crystal & symmetry & system & functional & remark & result \\
\hline
Hf3V3C5N & P4/mmm & - & mTASK & doubtful & spin polarization ratio near the Fermi energy 62.66 % \\
Sr2AlVO6 & Fm-3m & - & PET-MAD-S 1.6 (machine-learned potential) & - & lowest zone-center optical phonon frequency (negative if imaginary) 145.7 cm-1; orientation-averaged phonon thermal conductivity at 300 K 8.921 W m-1 K-1; directionally averaged lattice thermal conductivity at 300 K without isotope scattering 8.942 W m-1 K-1 \\
Sr3AlO & Pm-3m & - & r²SCAN & without LO-TO splitting & highest Γ-point phonon frequency 239 cm-1 \\
Pd5GeSi4 & P4/mmm & on the lattice of Ru5GeSi4 & HSE & - & theoretical electronic band gap 0.0 eV \\
SnPtS2Se2 & P-3m1 & - & rev-vdW-DF2 & - & V/N 22 Å^3/atom \\
Cu2SiS2Te & Imm2 & under 8 GPa & r²SCAN & - & V/N 18 Å^3/atom \\
MgSn5 & Cmmm & - & PET-OMat-S (machine-learned potential) & - & lowest zone-center optical phonon frequency (negative if imaginary) 12.33 cm-1 \\
Rb4HClBr2 & P2/m & - & r²SCAN & without LO-TO splitting & highest Γ-point phonon frequency 462 cm-1 \\